trigonal Cd₃MgSTe₃ (P3m1, #156) was studied in PET-MAD-S 1.6 (machine-learned potential), where its enthalpy of formation equals -0.8 eV atom⁻¹.

Within RPA@r2SCAN, hexagonal NbSc₂B₆ (P6/mmm, #191) is found to have an enthalpy of formation of -0.9 eV atom⁻¹.

Within r2SCAN+D3(BJ)-ATM+SOC, monoclinic TaCuSrS₄ (P2₁/m, #11) (remark: doubtful: it includes the strain energy of another functional's geometry) is found to have an enthalpy of formation of -1.3 eV atom⁻¹.

monoclinic Pt₃SnS₄Se₄ (Cm, #8) was studied in r2SCAN+D3(BJ), where its enthalpy of formation equals -0.5 eV atom⁻¹.